LAK on r²SCAN geometries run on MgZnO2 (Pmc21) with 6.25% of the Mg sites occupied by Ta (1.3×10²¹ cm⁻³), ordered alloy, periodic array of neutral dopants, at the undoped r2SCAN lattice, site symmetry 1, no spin-orbit coupling (remark: not checked against measurements; another form is close in energy, and other methods may prefer it) finished: ΔE_C on doping, lowest sublevel of the split edge = -0.931 eV, spectral weight of the lowest level of the split conduction band edge = 42 %, shift with doping of the next-to-lowest level of the split conduction band minimum (CBM) = 0.489 eV, CB-edge spectral weight in the 2nd-lowest split level = 52 %